We ran r2SCAN+rVV10 on RbCuScBr$_{6}$ (P1, No. 1) and found that its hole effective mass at 14° from the b axis is 3.6 mₑ, its hole effective mass along a direction 21° from [111] is 16 mₑ and its hole effective mass along a direction 21° from [10−1] is 16 mₑ. We ran DFT (r2SCAN) on calcite-type aluminum orthoborate and found that its in-plane (ab) hole effective mass is 1.7 mₑ and its hole effective mass along [001] is 2.4 mₑ. We ran DFT (r2SCAN) on Na$_{3}$DyEr$_{2}$S$_{6}$ (C2/m, No. 12) and found that its hole effective mass along [100] is 0.72 mₑ, its hole eff. mass (b direction) is 0.72 mₑ and its hole effective mass m$_{h}$* normal to the (001) plane is 3.2 mₑ. We ran r2SCAN+rVV10 on Rb3GdBr2Cl4 (C2) and found that its hole effective mass along [101] is 1.6 mₑ. We ran DFT (r2SCAN) on Na3In2RhO6 (C2/m) and found that its m$_{h}$ at 4° to [100] is 3.8 mₑ, its hole eff. mass (b direction) is 6.3 mₑ and its m* of holes at 4° from the normal to (001) is 11 mₑ. When Tl$_{3}$OsF$_{8}$ (P6$_{3}$mc, No. 186) is calculated with DFT (r2SCAN), the in-plane (ab) hole effective mass is 7.6 mₑ and the hole effective mass along [001] is 1.7 mₑ. When C$_{10}$H$_{8}$Br$_{2}$CuN$_{2}$ (C2/c, No. 15) is calculated with r2SCAN+rVV10, the hole effective mass along a direction 24° from [101] is 2.3 mₑ, the hole eff. mass (b direction) is 9.0 mₑ and the hole effective mass along a direction 19° from [10−1] is 41 mₑ. We ran DFT (r2SCAN) on Li$_{2}$Ba$_{2}$TeO$_{6}$ (R-3m, No. 166) and found that its in-plane (ab) hole effective mass is 2.1 mₑ and its hole effective mass along [001] is 3.9 mₑ. When Na$_{2}$SrMnI$_{6}$ (R3, No. 146) is calculated with r2SCAN+U+rVV10, the in-plane (ab) hole effective mass is 7.4 mₑ and the hole effective mass along [001] is 8.8 mₑ. We ran r2SCAN+rVV10 on C24H28Ni2 (P-1) and found that its hole effective mass along a direction 10° from [1−10] is 3.5 mₑ, its hole effective mass along a direction 21° from [11−1] is 6.3 mₑ and its hole effective mass along a direction 16° from [101] is 17 mₑ. We ran r2SCAN+U on TiV$_{3}$O$_{8}$ (P1, No. 1) and found that its hole effective mass along a direction 23° from [1−10] is 1.9 mₑ and its hole effective mass along a direction 8° from [110] is 3.3 mₑ. We ran r2SCAN+rVV10 on Ca$_{2}$GeTe$_{3}$ (Immm, No. 71) and found that its hole eff. mass (b direction) is 0.069 mₑ, its hole effective mass along [100] is 1.9 mₑ and its hole effective mass along [001] is 5.3 mₑ. We ran r2SCAN+U on ilmenite CoMnO$_{3}$ and found that its in-plane (ab) hole effective mass is 2.5 mₑ and its hole effective mass along [001] is 6.7 mₑ. When Na$_{3}$SmDy$_{2}$Se$_{6}$ (C2/m, No. 12) is calculated with r2SCAN+rVV10, the hole effective mass along [100] is 0.62 mₑ, the hole eff. mass (b direction) is 0.62 mₑ and the hole effective mass m$_{h}$* normal to the (001) plane is 2.2 mₑ. When FeU2S5 (C2/c) is calculated with DFT (r2SCAN), the m* of holes at 7° from the normal to (001) is 3.0 mₑ, the m$_{h}$ at 7° to [100] is 3.6 mₑ and the hole eff. mass (b direction) is 11 mₑ. We ran r2SCAN+rVV10 on Ca$_{2}$Al(OH)$_{6}$Br·2H$_{2}$O (P-1, No. 2) and found that its hole effective mass along a direction 14° from [110] is 5.3 mₑ, its hole effective mass along a direction 20° from [1−10] is 7.6 mₑ and its hole effective mass along a direction 17° from [1−1−1] is 27 mₑ.